Simulation summary

According to r2SCAN+rVV10 shifted to the HSE06 gap, C₄₄H₃₂ [P-1] has a RI at 589 nm of 1.80.
At the r2SCAN+U shifted to the HSE06 gap level, MgCr₂O₂(PO₄)₂ [P-1] shows a RI at 589 nm of 1.90.
According to r2SCAN+rVV10 shifted to the HSE06 gap, C12H12Cl3NO2 [P-1] has a RI at 589 nm of 1.36.
According to r2SCAN+rVV10 shifted to the HSE06 gap, Ag₃CuCl₈ [C2/m] has a RI at 589 nm of 0.93.
According to r2SCAN+rVV10 shifted to the HSE06 gap, Zr₂At₃Br₃ [P-62m] has a RI at 589 nm of 1.95.
At the r2SCAN+U shifted to the HSE06 gap level, Sr₃Fe₂CmO₈ [Amm2] shows a RI at 589 nm of 1.51.
At the r2SCAN+U shifted to the HSE06 gap level, NiSn₃F₉ [Cc] shows a RI at 589 nm of 1.33.
According to r2SCAN+rVV10 shifted to the HSE06 gap, C₄₂H₂₄N₄ [P-1] has a RI at 589 nm of 1.95.
At the r2SCAN+rVV10 shifted to the HSE06 gap level, RbAuBrCl2 [C2/m] shows a RI at 589 nm of 2.08.
At the r2SCAN shifted to the HSE06 gap level, Ca₃VN₃ [Cmcm] shows a RI at 589 nm of 2.90.
According to r2SCAN shifted to the HSE06 gap, Lu₅Ru₂O₁₂ [C2/m] has a 589 nm refractive index for polarization 8° off the c-axis of 2.03, a refractive index at 589 nm nearly normal to the ac plane of 2.32 and a refractive index at 589 nm nearly parallel to a* of 2.69.
At the r2SCAN shifted to the HSE06 gap level, Cs₂Cu₂F₇ [C2/m] shows a RI at 589 nm of 1.17.
At the r2SCAN shifted to the HSE06 gap level, Na3Cr2NpSe6 [C2/m] shows a RI at 589 nm (along b) of 2.33, an index of refraction at 589 nm along a principal axis tilted 18° from a of 2.55 and a 589 nm refractive index for polarization 37° off the c-axis of 2.54.
According to r2SCAN+U+rVV10 shifted to the HSE06 gap, K₂Fe₂Cl₇ [C2/m] has a RI at 589 nm of 1.15.
At the r2SCAN shifted to the HSE06 gap level, Mg₃MoN₃ [Cmcm] shows a RI at 589 nm of 2.56.
According to r2SCAN shifted to the HSE06 gap, Y(SeO₃)₂ [P2₁/c] has a RI at 589 nm of 1.33.
According to r2SCAN shifted to the HSE06 gap, BaTiRuO₆ [P312] has a RI at 589 nm of 1.58.
According to r2SCAN shifted to the HSE06 gap, Rb6Pd2O5 [Cm] has a RI at 589 nm of 2.31.
At the r2SCAN+rVV10 shifted to the HSE06 gap level, KScPuCl₆ [P-31c] shows a RI at 589 nm of 0.64.
According to r2SCAN+U shifted to the HSE06 gap, Ra3Fe2O8 [R-3m] has a RI at 589 nm of 1.73.
According to r2SCAN+U shifted to the HSE06 gap, RbUReO₆ [Imm2] has a RI at 589 nm of 1.57.
According to r2SCAN shifted to the HSE06 gap, BaRuO₄F [P-1] has a 589 nm refractive index for polarization 50° off the c-axis of 1.86, a 589 nm refractive index along an indicatrix axis inclined at 23° to b of 2.11 and an index of refraction at 589 nm along a principal axis tilted 32° from a of 2.23.
At the r2SCAN+rVV10 shifted to the HSE06 gap level, C₁₂H₇FeNO₃S₃ [P2₁] shows a RI at 589 nm of 1.43.
According to r2SCAN shifted to the HSE06 gap, PbYbF₆ [C2/m] has an index of refraction at 589 nm along a principal axis tilted 22° from a of 1.62, a 589 nm refractive index for polarization 42° off the c-axis of 1.63 and a RI at 589 nm (along b) of 1.66.
According to r2SCAN+U shifted to the HSE06 gap, NiPd2F9 [P321] has a RI at 589 nm of 1.50.
At the r2SCAN shifted to the HSE06 gap level, Y₃AlTiS₇ [P6₃] shows a n_o(589 nm) of 2.85 and a n (E ∥ c, λ = 589 nm) of 1.67.
At the r2SCAN shifted to the HSE06 gap level, CuPdF₅ [Immm] shows a RI at 589 nm of 1.85.
At the r2SCAN+rVV10 shifted to the HSE06 gap level, RuHBr₄ [C2/c] shows a RI at 589 nm of 2.17.
According to r2SCAN+U+rVV10 shifted to the HSE06 gap, Rb₂Cu₂NiCl₆ [P-1] has a 589 nm refractive index for polarization 27° off the c-axis of 1.79, a 589 nm refractive index along an indicatrix axis inclined at 56° to b of 1.80 and a refractive index at 589 nm nearly parallel to a* of 1.89.
At the r2SCAN shifted to the HSE06 gap level, Rb₂PdAuO₄ [Amm2] shows a RI at 589 nm of 1.27.
According to r2SCAN shifted to the HSE06 gap, Ag₆Zn₃F₁₄ [P3] has a RI at 589 nm of 0.82.
At the r2SCAN+rVV10 shifted to the HSE06 gap level, AuBr₂ [P-1] shows a RI at 589 nm of 2.33.